SOGGA predicts that Y2CoNi4Si3 (space group P-4m2) (+1% uniaxial strain along [100]) has a magnetization M of 0.21 μB per atom.

DFT-LDA predicts that RuFe2AlC (space group P4/mmm) (spins 120° spiral) has an electronic DOS in a window of about ±0.4 eV centered on the Fermi energy of 0.932 states/eV per atom and a largest single-site spin moment (m$_{max}$) of 0.830 Bohr magnetons.

r2SCAN meta-GGA predicts that monoclinic Al3 Co1 Cu2 Li1 Sc1 Ta1 (space group Pm, No. 6) (+1.6% biaxial strain in the (001) plane) has a distance from lithium to the furthest atom in its first coordination sphere of 3.039 Å and an out-of-plane strain normal to (001) of -1.621 %.

r2SCAN meta-GGA predicts that Sc6P2SbAs3 (space group Cm) has a calculated band-gap energy of 0.00 eV.